DFT results

Task: estimate the HSE06 result for Pt replacing Rh (Pt_Rh) in In3RhIrTi3 (space group P3, no. 143) (1-in-6 replacement) (remark: doubtful: it includes the strain energy of another functional's geometry).
Answer: substitutional energy -0.09 eV

Task: estimate the HSE06 result for Ga2Co2Ge (10-10) (space group P-3m1, no. 164) (13.7 Å thick film).
Answer: calculated band gap 0.00 eV

Q: What does HISS give for ScSeCl (space group Pmmn, no. 59)?
A: The calculated minimum direct band gap is 2.851 eV.

Task: estimate the PBEsol result for Ga substituting for Sn in SnH2F2 (space group P21) (1 in 6) (remark: doubtful: it includes the strain energy of another functional's geometry).
Answer: substitutional energy 1.20 eV

Task: estimate the HISS result for the (010) surface of Y2ScIn3Se6 (space group C2/m) (18.0 Å film).
Answer: ionization energy 4.10 eV

Q: What does r²SCAN give for Zr replacing Ti (Zr_Ti) in TiS (space group P-6m2, no. 187) (1-in-18 replacement)?
A: The unit-cell parameter a is 3.279 Å, the c-axis length is 3.227 Å, the average distance from the impurity site to the 6 nearest atoms is 2.544 Å and the relative change in mean atomic volume is 1.324 %.

Task: estimate the HISS result for AlAg6 (0001) (space group R-3, no. 148) (7.0 Å thick film).
Answer: calculated band gap 0.00 eV

Task: estimate the r²SCAN result for Cr replacing Co (Cr_Co) in L12 Pt3Co (1-in-8 replacement) (remark: doubtful: it includes the strain energy of another functional's geometry).
Answer: substitutional energy -0.72 eV

Task: estimate the HSE06 result for TiNi2Si2 (space group I4/mmm).
Answer: mean density of states in a window of roughly ±0.4 eV centred on E_F 0.484 states/eV per atom, VRH shear modulus G 62.41 GPa, VRH-averaged elastic modulus E 168.1 GPa, elastic modulus C11 212.7 GPa, elastic modulus C12 154.7 GPa and elastic modulus C13 157.7 GPa

Q: What does PBEsol give for Zr15LaSi8 (space group Imm2, no. 44)?
A: The mean density of states in a window of roughly ±0.4 eV centred on E_F is 0.680 states/eV per atom.

Q: What does LDA give for TaSeS (space group Cm)?
A: The mean density of states in a window of roughly ±0.4 eV centred on E_F is 0.500 states/eV per atom.

Q: What does PBEsol+DMFT give for CoCr2SSe3 (space group P1)?
A: The maximum long-time d-shell magnetic moment in the paramagnetic phase is 2.696 μ_B and the highest instantaneous on-site magnetic moment of the d electrons is 3.078 μ_B.

Q: What does vdW-DF2 give for a thin film exposing the (100) face of Zn3AuCa (~8 Å thick, outermost Au replaced by Pt)?
A: The electron work function is 3.62 eV.

Q: What does r²SCAN give for Zr replacing Zn (Zr_Zn) in ZnO2 (space group Pa-3, no. 205) (1-in-16 replacement)?
A: The unit-cell parameter a is 4.903 Å, the average distance from the impurity site to the 6 nearest atoms is 2.110 Å and the relative change in mean atomic volume is 1.903 %.

Q: What does PBEsol give for Zn2Cd2KAs3 (11-20) (space group R-3m, no. 166) (8.4 Å thick film)?
A: The ionization energy is 4.15 eV.

Q: What does LDA give for BeCs4AsP (space group R3m, no. 160)?
A: The volume per atom is 37.6 Å3/atom.

Task: estimate the PBEsol result for a neutral O interstitial in FePd9Sn2 (space group P4/mmm) (24-atom cell).
Answer: mean density of states in a window of roughly ±0.4 eV centred on E_F 0.616 states/eV per atom, near-E_F spin polarization -22.54 %, net spin magnetic moment per cell 8.986 μ_B and highest spin magnetic moment among all atomic sites 3.380 μ_B

Task: estimate the PBEsol result for a neutral vacant O site (Va_O) (6-fold site) in NbSr6O8 (space group Fm-3m, no. 225) (pure-element reservoirs, 30-atom supercell).
Answer: E_form 6.69 eV

Q: What does PBEsol give for FrAsH (010) (space group C2/m, no. 12) (5.7 Å thick film)?
A: The ionization energy is 1.73 eV.

Q: What does r2SCAN+rVV10 give for an ultrathin sheet of InBi3Sb2Te9 (remark: doubtful)?
A: The electron affinity (EA) is 4.53 eV.

Q: What does PBEsol give for Ag replacing Mg (Ag_Mg) (site 1 of 3) in Mg3K2SiP4 (space group C2, no. 5) (1-in-9 replacement)?
A: The substitutional energy is 1.88 eV.

Task: estimate the PET-OMat-S (machine-learned potential) result for ordered Zr0.5Ti0.5MoC2 (010) (space group C2/m, no. 12) (4.6 Å thick film).
Answer: surface formation energy 2.82 J/m²

Q: What does HSE12 give for a neutral Ba vacancy (next to 4 Ba and 8 Sr) in Ba5Sr5Mg2 (space group C2/m) (36-atom cell)?
A: The mean density of states in a window of roughly ±0.4 eV centred on E_F is 1.060 states/eV per atom.

Q: What does rVV10 give for Fe4MnGe3 (space group Im-3m, no. 229)?
A: The ΔE_f is 0.02 eV atom⁻¹.

Q: What does N12 give for CuRbO2 (100) (space group C2/c, no. 15) (15.9 Å thick film)?
A: The ionization energy is 4.69 eV.

Q: What does SOGGA give for Sn4AgSb5 (001) (space group I4/mmm, no. 139) (15.0 Å thick film) (remark: doubtful: it includes the strain energy of another functional's geometry)?
A: The surface formation energy is 0.37 J/m².

Q: What does PBEsol give for the (11-20) surface of CaRuO3 (space group R-3c) (11.0 Å film)?
A: The average nearest-neighbor distance is 2.005 Å, the z_max − z_min of the slab's atomic positions is 10.18 Å and the smallest interatomic separation is 1.865 Å.

Task: estimate the SOGGA result for AgPd3 (space group P63/mmc, no. 194).
Answer: volume per atom 14.9 Å3/atom

Q: What does WC give for Nb substituting for Zn in spinel ZnGa2O4 (space group Fd-3m) (1 in 4) (remark: doubtful: the moment doesn't fit the electron count, so bands are partly filled on this k-mesh)?
A: The net spin magnetic moment per cell is 2.105 μ_B and the highest spin magnetic moment among all atomic sites is 1.415 μ_B.

Task: estimate the vdW-DF-cx result for a sheet of Ti2Sn3S6Se4 (space group C2/m) (2 layers).
Answer: electron work function 6.03 eV

Task: estimate the r²SCAN result for ordered Cd0.5Hg0.5S0.25Te0.75 (11-20) (space group R3m, no. 160) (6.7 Å thick film).
Answer: ionization energy 5.44 eV

Q: What does HSE06 give for MgSrS2O8 (space group R-3, no. 148)?
A: The unit-cell parameter a is 4.809 Å and the c-axis length is 21.57 Å.